Calculated properties

[DFT-r2SCAN] cubic NbMnIrAl (#216): frequency of the lowest Γ-point optical mode (negative values denote imaginary frequencies) = 201.8 cm^-1
[HSE12s] Mg2C (Fm-3m), (111) surface, 15.7 Å film: calculated E_g^dir = 1.391 eV
[DFT-HSE06] monoclinic RbSnCl3 (#11), (100) facet, t_film = 5.5 Å: calculated E_g^dir = 4.630 eV
[DFT-HSE06] tetragonal Pt5Cu (#123), (110) facet, t_film = 7.8 Å: calculated band gap = 0.00 eV
[DFT-r2SCAN] monoclinic V4CrMo4 (#12) (remark: doubtful: the reference from which the result counts may be unsound): formation energy per atom = -0.07 eV/atom
[HSE06+D3] monoclinic NaTaBr6 (#12), ultrathin sheet, 2-layer-thick film (remark: doubtful): conduction-band effective mass = 1.55 mₑ
[DFT-r2SCAN] hexagonal YPd2Al (#194), neutral Y-on-Pd antisite, simulation box of 32 atoms: density of electronic states g(E) within roughly 0.4 eV on either side of the Fermi level = 0.530 states/eV per atom
[optB88-vdW] tetragonal ScRhPtIn (#119), (100) facet, t_film = 8.5 Å: density of electronic states g(E) within roughly 0.2 eV on either side of the Fermi level = 0.438 states/eV per atom
[DFT-r2SCAN] monoclinic PdAuAg4 (#12), (100) facet, t_film = 4.3 Å: density of electronic states g(E) within roughly 0.2 eV on either side of the Fermi level = 0.303 states/eV per atom
[HSE06@PBE] rhombohedral BiSbSe2Te (#160), ultrathin sheet, 2-layer-thick film: VBM depth below vacuum = 5.68 eV
[DFT-PBEsol] SmNi2Si2 (I4/mmm): density of electronic states g(E) within roughly 0.4 eV on either side of the Fermi level = 2.084 states/eV per atom, spin polarization ratio near the Fermi energy = 64.24 %, largest on-site spin moment = 5.426 μB
[MS2] tetragonal Al8NP7 (#115), neutral native P interstitial, simulation box of 64 atoms: calculated widest gap in the density of states around E_F = 1.215 eV, calculated highest occupied to lowest unoccupied eigenvalue gap = 0.000 eV
[PBEsol+D3] CdSnO3 (R3c): m_h* (harmonic average over directions) = 2.021 mₑ
[EV93] Rh, slab model of the (0001) surface, t ≈ 13 Å, outermost Rh atoms replaced with Ru: density of electronic states g(E) within roughly 0.2 eV on either side of the Fermi level = 1.415 states/eV per atom
[DFT-r2SCAN] hexagonal NbNiB (#189), Fe atom occupying a Ni lattice site, substituted fraction x = 1/9: energy of substitution = 0.15 eV
[DFT-HSE06] rhombohedral Ba6Ni5O15 (#155): calculated widest gap in the density of states around E_F = 2.418 eV, calculated highest occupied to lowest unoccupied eigenvalue gap = 2.418 eV, largest on-site spin moment = 1.700 μB